DFT results

formula & space group & method & remark & mixing enthalpy with respect to Cmmm Nb₅Rh and Cmmm Nb₅Cu [meV/atom] \\
\hline
Nb10CuRh & C2/m & DFT (r2SCAN) & doubtful: the cell and its end members may not have kept one structure & 2.692 \\